DFT results

BaPdP in P6$_3$/mmc
functional: GGA-PBEsol
E$_{form}$: -0.97 eV atom⁻¹

BaSr2Hg4 in Immm
functional: r2SCAN meta-GGA
volume per atom: 33.0 Å³ per atom